Within r²SCAN+rVV10, the reaction SiCl2(g) + CH3* → CH2(SiHCl2)* (insertion in a surface bond) at a surface Si atom on otherwise hydrogen-covered 4H-SiC(0001) (with an H-terminated Si neighbour, 0.98 nm² supercell) is found to have a Bader charge of the reacting C atom at the transition state of -1.09 e, a Bader charge of the reacting H atom at the transition state of -0.35 e and a Bader charge of the reacting Si atom at the transition state of 2.16 e. Within r²SCAN+rVV10, the reaction C-H* + RuO4 → C-(RuO4·H)* at a full inhibitor layer of pivalic acid (bound by tBuCOOH + OH* → C5H9O2* + H2O; 0.7 per nm²) on methylated amorphous SiO<sub>2</sub> with 2.8 Si-CH<sub>3</sub>/nm² and 1.4 OH/nm² (model of SiOCH) (1.45 nm² periodic slab model) (remark: one patch of a glass that a learned potential made; the slab may have a lower form) is found to have a Bader charge of the reacting C atom at the transition state of -0.80 e and a Bader charge of the reacting H atom at the transition state of 0.44 e. The reaction Hf(NMe2)4 → C8H23HfN4* + H* (by C-H scission; Hf(NMe2)4 = tetrakis(dimethylamido)hafnium) at a full inhibitor layer of benzotriazole (bound by benzotriazole → C6H5N3*; 2.0 per nm²) on bare W(110) (1.48 nm² cell) was studied in r²SCAN+rVV10, where its Bader charge of the reacting C atom at the transition state equals 0.56 e and its Bader charge of the reacting H atom at the transition state equals -0.35 e. The reaction Ru(EtCp)2 → C14H17Ru* + H* (by C-H scission; Ru(EtCp)2 = bis(ethylcyclopentadienyl)ruthenium) at a full inhibitor layer of benzaldehyde (bound by benzaldehyde → C7H5O* + ½ H2; 2.5 per nm²), less one molecule per cell, on clean Ru(0001) surface (1.57 nm² periodic slab model) was studied in r²SCAN+rVV10, where its Bader charge of the reacting C atom at the transition state equals -0.29 e and its Bader charge of the reacting H atom at the transition state equals 0.01 e. The reaction Ru(EtCp)2 → C14H17Ru* + H* (by C-H scission; Ru(EtCp)2 = bis(ethylcyclopentadienyl)ruthenium) at a full inhibitor layer of diethyl sulfide (bound by Et2S → C4H9S* + ½ H2; 2.7 per nm²) on bare Cu(111) (1.48 nm² cell) was studied in r²SCAN+rVV10 (remark: an unconfirmed saddle; the inhibitors move aside, over an unknown barrier), where its Bader charge of the reacting C atom at the transition state equals -0.18 e and its Bader charge of the reacting H atom at the transition state equals -0.12 e. Within r²SCAN+rVV10, the reaction CF3C2H4SH → C3H4F3S* + H* (by C-H scission) on clean Mo(110) surface (1.12 nm² periodic slab model) is found to have a Bader charge of the reacting C atom at the transition state of -0.14 e and a Bader charge of the reacting H atom at the transition state of -0.17 e. The reaction N-AlMe2* + H → N-AlMe(CH2)* + H2 (hydrogen abstraction by a radical; following N-H* + AlMe3 → N-AlMe2* + CH4; the grafted Al is bonded to one N and one NH2 of the surface) on AlN(10-10) with every surface Al capped by one NH<sub>2</sub> and every surface N by one H (computational cell spanning 0.93 nm^2) was studied in r²SCAN+rVV10 (remark: charges from the smooth valence density), where its Bader charge on the reacting C atom in the transition state equals -0.70 e.